Formula & Space group & Case & Method & Remark & Harmonic average of the effective mass of holes over crystal directions [m_0] \\
\hline
monoclinic Bi2ScSbSe6 & Cm & atomically thin sheet, 1-layer & r2SCAN & - & 0.693 \\
monoclinic TiHf3S2Se6 & C2 & - & r2SCAN+D3(BJ) & - & 0.274 \\
monoclinic CdMgI4 & P2/m & - & TASK & doubtful & 1.118 \\
monoclinic Zr4S7Se & Cm & atomically thin sheet, 2-layer slab & LDA & - & 0.228 \\
triclinic CeCs2I3Br3 & P1 & - & PBEsol & doubtful & 1.362 \\
tetragonal BiAg2SbF8 & I4/mmm & - & WC & doubtful & 7.468 \\
orthorhombic BaBF5 & Amm2 & - & r2SCAN & doubtful & 3.691 \\
monoclinic BiSrO2Cl & P2_1/m & - & LDA & - & 1.553 \\